At the r²SCAN level, Mo5Si3 (I4/mcm) (W5Si3-type structure, in tension along [001], other stresses relaxed) shows a length of the most stretched Mo–Mo bond at 0% tensile strain of 2.447 Å, a length of the most stretched Mo–Mo bond at 1% tensile strain of 2.472 Å, a length of the most stretched Mo–Mo bond at 2.5% tensile strain of 2.508 Å, a length of the most stretched Mo–Mo bond at 5% tensile strain of 2.569 Å and a length of the most stretched Mo–Mo bond at 7.5% tensile strain of 2.631 Å.

According to r²SCAN, an ordered alloy with Ca on 1 of 16 Mo sites in Mo (Im-3m) (neutral Mo15Ca cell of symmetry Pm-3m, in tension along [100], other stresses relaxed) has a length of the most stretched Mo–Mo bond at 12.5% tensile strain of 3.762 Å and a length of the most stretched Mo–Mo bond at 15% tensile strain of 3.904 Å.